* Ni<sub>2</sub>RhY in No. 12: DFT-PBEsol net magnetic moment μ 0.17 μB per atom
* AlCu<sub>6</sub>Ge in No. 187: DFT-PBEsol (remark: without LO-TO splitting) highest optical phonon frequency at Γ 306 cm-1
* BaSe<sub>2</sub>S in No. 113: DFT-HSE06 volume per atom 28.1 A^3/atom
* Al<sub>4</sub>Ga<sub>2</sub>P<sub>3</sub>N<sub>3</sub> in No. 156: PET-MAD-S 1.6 (machine-learned potential) polycrystalline shear modulus in the Voigt-Reuss-Hill approximation 67.39 GPa, E<sub>VRH</sub> 171.1 GPa, elastic stiffness coefficient c<sub>11</sub> 206.7 GPa, elastic stiffness coefficient c<sub>12</sub> 68.36 GPa, elastic stiffness coefficient c<sub>13</sub> 77.92 GPa, elastic stiffness coefficient c<sub>33</sub> 259.4 GPa
* LaCu2Ga3 in P6/mmm: optB86b-vdW D(E) averaged from about 0.2 eV below to about 0.2 eV above E<sub>F</sub> 0.316 states/eV per atom
* Sr2Ag3 in Immm, on the lattice of Sr2Pd3: DFT-r2SCAN D(E) averaged from about 0.2 eV below to about 0.2 eV above E<sub>F</sub> 0.515 states/eV per atom
* AlSc<sub>2</sub>N<sub>3</sub> in No. 12, +2.25% [010]/[100] shear strain: DFT-PBEsol theoretical VBM–CBM gap 0.25 eV
* NaTe in No. 12: DFT-r2SCAN volume per atom 30.7 A^3/atom
* MgCdZn2S4 in Amm2: PET-OMAD-S (machine-learned potential) bulk modulus B<sub>0</sub> 61 GPa
* SrBaO<sub>4</sub> in No. 38: DFT-PBEsol average high-frequency dielectric constant 3.002, long-wavelength index of refraction (isotropic average) 1.733
* epsilon-iron monosilicide in No. 198, biaxially strained by +1% in the (001) plane: PBEsol+DMFT largest local d moment surviving at long times in the paramagnet 0.314 Bohr magnetons, max. instantaneous d moment 1.634 Bohr magnetons
* NbAlMg<sub>2</sub>O<sub>6</sub> in No. 225: SOGGA volume per atom 10.8 A^3/atom